When the (11-20) face of TaNbP2 (P-6m2, hexagonal) (8.3 Å film) is calculated with PBE, the E_surf is 2.42 J/m^2.
When the (10-10) face of 4H-Ag (P63/mmc, hexagonal) (5.1 Å film) is calculated with CHGNet 0.3.0 (machine-learned potential), the E_surf is 0.51 J/m^2. Measurements on Ag (Fm-3m) find a mean surface energy of 1.14 J/m².
When the (11-20) face of InGaAs2 (P3m1, trigonal) (4.2 Å film) is calculated with LDA (remark: doubtful: it includes the strain energy of another functional's geometry), the E_surf is 0.51 J/m^2.
When the (001) face of Sr2PdO3 (Immm, orthorhombic) (6.4 Å film) is calculated with rev-vdW-DF2, the E_surf is 0.83 J/m^2.
When the (11-20) face of La2YLuO6 (P3m1, trigonal) (3.8 Å film) is calculated with SevenNet-0 (machine-learned potential), the E_surf is 0.86 J/m^2.
When the (11-20) face of GaAlAs2 (R3m, rhombohedral) (4.0 Å film) is calculated with BLYP (remark: doubtful: it includes the strain energy of another functional's geometry), the E_surf is 0.39 J/m^2.
We ran PET-OMAD-S (machine-learned potential) on the (10-11) surface of hcp Fe (P63/mmc) (11.2 Å film) and found that its E_surf is 3.17 J/m^2. In experiments on Fe (phase not stated), the mean surface energy is 2.1 J/m² (generally measured just below melting point).
When the (100) face of AgCu2Cl3 (I-4m2, tetragonal) (7.5 Å film) is calculated with PET-OMAD-S (machine-learned potential), the E_surf is 0.03 J/m^2.
When the (11-20) surface of In2PSb (P3m1) (4.4 Å film) is calculated with r²SCAN+rVV10 (remark: doubtful: it includes the strain energy of another functional's geometry), the E_surf is 0.47 J/m^2.
We ran MACE-MPA-0+D3(BJ) (machine-learned potential) on the (10-10) surface of wurtzite InN (P63mc) (12.3 Å film) and found that its E_surf is 1.57 J/m^2.
We ran PET-OMat-S (machine-learned potential) on the (110) surface of VCoSi (F-43m) (11.4 Å film) and found that its E_surf is 2.52 J/m^2.
When the (001) surface of orthorhombic-I HfO2 (Pbca) (10.1 Å film) is calculated with SevenNet-0 (machine-learned potential), the E_surf is 1.48 J/m^2.
We ran LDA on the (11-20) face of AlGaMgO4 (R3m, rhombohedral) (4.7 Å film) (remark: doubtful: it includes the strain energy of another functional's geometry) and found that its E_surf is 1.32 J/m^2.
When the (11-20) surface of YAlO3 (R-3c) (10.5 Å film) is calculated with optB88-vdW (remark: doubtful: it includes the strain energy of another functional's geometry), the E_surf is 1.67 J/m^2.
We ran LDA on the (010) face of IrRhPd2 (C2/m, monoclinic) (5.4 Å film) (remark: doubtful: it includes the strain energy of another functional's geometry) and found that its E_surf is 2.93 J/m^2.
When the (001) face of RuO2 (P42/mnm, tetragonal) (7.7 Å film) is calculated with PBEsol, the E_surf is 2.02 J/m^2.